Simulation summary

## the aqueous conversion of [Ce(C2H6O7P2)(H2O)6]⁺ (capped square antiprismatic, doublet, ligand bound by 1 alcohol OH and 2 phosphoryl O, protonated at coordinated alcohol O and phosphoryl O ×2) to [Ce(C2H6O7P2)(H2O)5]⁺ (capped trigonal prismatic, doublet, ligand bound by 2 phosphoryl O, protonated at alcohol O and phosphoryl O ×2), balanced by liquid water; ligand, in any protonation state: 1-hydroxyethane-1,1-diphosphonate
ωB97M-V/SMD//B3LYP-D4 with no outer waters results
remark: not checked against measurements
standard Gibbs energy change at 25 °C: 2.4 kJ/mol

## aqueous conversion of [Ce(C6H6O7)(H2O)6]⁺ (capped square antiprismatic, doublet, ligand bound by 1 alcohol OH and 2 carboxyl O, protonated at carboxyl O and coordinated alcohol O) to [Ce(C6H6O7)(H2O)5]⁺ (dodecahedral, doublet, ligand bound by 1 alcohol OH and 2 carboxyl O, protonated at carboxyl O and coordinated alcohol O), balanced by liquid water; ligand, in any protonation state: citrate
ωB97M-V/SMD//B3LYP-D4 with no outer waters results
remark: not checked against measurements
standard Gibbs energy change at 25 °C: 3.1 kJ/mol